{"formula": "C49-TiSi₂", "case": "+3% uniaxial strain along [001]", "xc": "r2SCAN meta-GGA", "N(E) within ~0.2 eV of EF [states/eV per atom]": 0.256, "energy difference ΔE with respect to the unstrained lattice [meV atom⁻¹]": 10.99, "stress along the uniaxial loading direction (positive for tension) [GPa]": 8.121}
{"formula": "monoclinic Sn₄HgCd₃S₄", "sg": "Cm, monoclinic", "case": "+1% uniaxial strain along [001]", "xc": "DFT (PBEsol)", "lowest q = 0 optical phonon frequency ν_opt (minus sign if imaginary) [1/cm]": 25.43}
{"formula": "monoclinic Zn₅MgS₂Se₄", "sg": "Cm, monoclinic", "xc": "r2SCAN meta-GGA", "lowest q = 0 optical phonon frequency ν_opt (minus sign if imaginary) [1/cm]": 50.29, "mean clamped-ion dielectric constant": 5.654, "zero-frequency electronic refractive index (directional average)": 2.378}
{"formula": "monoclinic MgAg₂SiS₃Se", "sg": "Cm, monoclinic", "xc": "DSH", "calculated energy band gap [eV]": 2.71}
{"formula": "hexagonal Al₂RuTi", "sg": "P6̄m2, hexagonal", "xc": "r2SCAN meta-GGA", "θD^el [K]": 540.7}
{"formula": "orthorhombic Ga₃PAsSb", "sg": "Imm2, orthorhombic", "xc": "MS-PBEl", "mh* (harmonic average over directions) [mₑ]": 0.086}
{"formula": "monoclinic Si₂S₃O", "sg": "C2, monoclinic", "case": "+1% biaxial strain in the (010) plane", "xc": "DFT (PBEsol)", "calculated lowest direct band-gap energy E_dir [eV]": 3.232}
{"formula": "wurtzite ZnTe", "sg": "P63mc", "case": "+1.5% biaxial strain in the (10-10) plane", "xc": "r²SCAN+D3(BJ)", "energy difference ΔE with respect to the unstrained lattice [meV atom⁻¹]": 3.831, "average of the two in-plane principal stresses (tension taken as positive) [GPa]": 1.437}
{"formula": "monoclinic Cd₂BeTe₃", "sg": "Cc, monoclinic", "xc": "PET-OMat-S (machine-learned potential)", "remark": "without LO-TO splitting", "highest-frequency Γ mode without LO–TO splitting [1/cm]": 423}
{"formula": "rhombohedral Zn₇S₂Se₂Te₃", "sg": "R3m, rhombohedral", "xc": "DFT (PBEsol)", "effective mass of electrons [mₑ]": 0.10}
{"formula": "rhombohedral ordered HgS₀.₂Te₀.₈", "sg": "R3m, rhombohedral", "xc": "MS-B86bl", "N(E) within ~0.2 eV of EF [states/eV per atom]": 0.058}
{"formula": "orthorhombic In₂RhY", "sg": "Cmcm, orthorhombic", "xc": "HISS", "remark": "doubtful", "N(E) within ~0.2 eV of EF [states/eV per atom]": 0.419}